Simulation summary

compound & symmetry & case & theory & remark & result \\
\hline
MnFe4B2P & I4/mcm & - & DFT (r2SCAN) & - & energy width ΔE of the hyperbolic window 0.00 eV \\
Y2CoIr3P4 & P-4m2 & - & r²SCAN with spin–orbit coupling & - & Co orbital moment for magnetization along the c axis 0.035 μ_B; orbital moment μ_L of Co for spins parallel to the a axis 0.028 μ_B \\
CsAgMnCl4 & P2_1/m & - & r²SCAN with spin–orbit coupling & - & μ_orb of Mn (spins ∥ b) 0.005 μ_B; orbital moment μ_L of Mn for spins parallel to [1 0 0.02] 0.005 μ_B \\
ordered Ge0.5Si0.5S2 & I-4 & V_{Ge}⁰ center, in the germanium-rich limit & DFT (r2SCAN) & ends as Si on Ge's site beside a vacancy of Si & formation energy E_f 3.52 eV \\
Bi2Mg4O9 & P-3c1 & Ni_{Mg} center, 4d site at fractional coordinates 1/3, 2/3, 0.02, in equilibrium with the competing phases the host would decompose into & r²SCAN with HSE06 band edges & - & defect formation energy ΔH_D,q (q = +1, E_F = E_V) -0.79 eV \\
Ba4Bi3SbO12 & C2/m & - & HSE06 with spin–orbit coupling & - & conductivity-to-relaxation-time ratio (undoped, most conductive direction, 600 K) 2.5e-05 ×10¹⁸ per Ω m s; undoped conductivity-to-relaxation-time ratio in the second most conductive principal direction at 600 K 2.3e-05 ×10¹⁸ per Ω m s; smallest eigenvalue of the σ/τ tensor at zero doping and 600 K 1.7e-05 ×10¹⁸ per Ω m s \\
In(101)/AlPO4(10−12) stack & - & - & r²SCAN+rVV10 with HSE06 band edges & - & n-type Schottky barrier 2.72 eV \\
VRu3 & P63/mmc & - & r²SCAN with spin–orbit coupling & - & magnetocrystalline anisotropy constant -0.12 MJ/m³; magnetic anisotropy energy (MAE) -0.042 meV per magnetic atom \\
AgOsF6 & R-3 & 189Os Mössbauer spectrum & DFT (r2SCAN) & - & electric quadrupole interaction parameter eQV_zz for osmium -0.62 mm/s; zz component of the Os electric-field-gradient tensor in its principal axis system -0.88 ×10²¹ V/m²; Os quadrupolar asymmetry parameter η_Q 0.09 \\
Ti4PdAu & P4/mmm & - & DFT (r2SCAN) & - & zz component of the Au electric-field-gradient tensor in its principal axis system -21.5 ×10²¹ V/m²; Au quadrupolar asymmetry parameter η_Q 0.00 \\
fcc Co(110)/LaYO3(001) junction & - & - & r²SCAN+rVV10 & - & interfacial dipole energy 2.02 eV \\
Ba2SrPt2 & C2/m & - & DFT (r2SCAN) & - & zz component of the Pt electric-field-gradient tensor in its principal axis system -18.5 ×10²¹ V/m²; Pt quadrupolar asymmetry parameter η_Q 0.25 \\
MnVS4 & P2/m & - & r²SCAN with spin–orbit coupling & - & magnetocrystalline anisotropy constant 0.0020 MJ/m³; magnetic anisotropy energy (MAE) 0.0007 meV per magnetic atom \\
SrLaAuTe3 & Pnma & - & r²SCAN+rVV10 & - & zz component of the Au electric-field-gradient tensor in its principal axis system -6.92 ×10²¹ V/m²; Au quadrupolar asymmetry parameter η_Q 0.35; Au quadrupolar coupling magnitude 91.6 MHz; highest-frequency Au NQR line 46.7 MHz \\
CrNi9Ga2 & P4/mmm & - & r²SCAN with spin–orbit coupling & - & Cr orbital moment for magnetization along the c axis 0.002 μ_B; orbital moment μ_L of Cr for spins parallel to the a axis 0.002 μ_B \\
Ca2IrAu & P4/mmm & - & DFT (r2SCAN) & - & zz component of the Ir electric-field-gradient tensor in its principal axis system 13.6 ×10²¹ V/m²; Ir quadrupolar asymmetry parameter η_Q 0.00 \\
MgP2O6 & C2/c & N on O's site, site 8f at 0.08 0.11 0.15, in the growth that favours it most & r²SCAN with HSE06 band edges & further charges may be stable & formation energy (E_F = E_g/2) 1.14 eV \\
Y2CuAu & P2_1/m & 197Au Mössbauer spectrum & DFT (r2SCAN) & - & quadrupole splitting (QS) at the Au site 2.37 mm/s; zz component of the Au electric-field-gradient tensor in its principal axis system 20.9 ×10²¹ V/m²; Au quadrupolar asymmetry parameter η_Q 0.66 \\
SrHfNi10 & Pmmm & - & r²SCAN with spin–orbit coupling & - & orbital moment μ_L of Hf for spins parallel to the a axis -0.011 μ_B; μ_orb of Hf (spins ∥ b) -0.013 μ_B \\
Ti3O3N2 & Cm & - & r²SCAN with spin–orbit coupling & - & Seebeck coefficient α at 900 K without doping -554 μV K⁻¹ \\
FeNiPtCu & I-4m2 & - & r²SCAN with spin–orbit coupling & - & magnetocrystalline anisotropy constant 1.72 MJ/m³; magnetic anisotropy energy (MAE) 0.27 meV per magnetic atom; μ₀H_a 4.4 T; hardness parameter κ 1.51; theoretical (BH)_max 187 kJ/m³ \\
HfMo deposited on a-SiO2 & - & - & DFT (r2SCAN) & a learned potential made the glass; the effective work function missed its lab check & work of separation W_sep without relaxation 2.785 J m⁻² \\
antiperovskite MgCo3C & Pm-3m & - & r²SCAN with spin–orbit coupling & - & Co orbital moment for magnetization along the c axis 0.027 μ_B \\
γ-TaON & - & O_{i} center & r²SCAN with HSE06 band edges & - & E_ZPL (hole capture, initial charge +1) 1.74 eV \\
MnRhAu2 & P4/mmm & - & r²SCAN with spin–orbit coupling & - & Mn orbital moment for magnetization along the c axis 0.017 μ_B; Rh orbital moment for magnetization along the c axis -0.004 μ_B; orbital moment μ_L of Mn for spins parallel to the a axis 0.009 μ_B \\
InCrSe3 & P2_1/m & - & r²SCAN with spin–orbit coupling & - & orbital moment μ_L of Cr for spins parallel to [0.82 0 1] -0.005 μ_B; μ_orb of Cr (spins ∥ b) -0.006 μ_B \\
Rb6OCl3 & R-3c & - & r²SCAN+rVV10 & - & atomic volume 35.3 Å3/atom \\
GaAs(100)/AlGaAs2(001) [zincblende (100)] junction, lattice match 4 & - & - & r²SCAN+rVV10 & - & interfacial work of separation 2.57 J m⁻² \\
CaOs2O6 & P-31m & - & DFT (r2SCAN) & - & zz component of the Os electric-field-gradient tensor in its principal axis system 12.3 ×10²¹ V/m²; Os quadrupolar asymmetry parameter η_Q 0.00 \\
amorphous Zr0.1818Al0.1818O0.6364 & - & Cr_{Al} center, site average & hybrid DFT (HSE06) & this method missed its lab check; a learned potential made the glass; only 1 of 6 sites gave a value & E_vert(+2→+3) referenced to the valence band maximum -0.41 eV; +2 → +3 charge transition level below the conduction band bottom, atoms fixed in the relaxed structure of charge state +2 5.58 eV \\
cubic CuI(100) on top of ZnSnAs2(100), lattice match 3 & - & - & r²SCAN+rVV10 & not checked against measurements & valence band offset E_v(CuI) − E_v(ZnSnAs2) 0.50 eV; conduction band offset E_c(CuI) − E_c(ZnSnAs2) 1.76 eV \\
rhombohedral perovskite LaAlO3 & - & Ca_{La}-Ca_{La} complex & hybrid DFT (HSE06) & - & complex binding energy (energy released on pairing) for Fermi energy at mid-gap -0.16 eV; complex binding energy (energy released on pairing) for Fermi energy at the conduction band edge -0.16 eV \\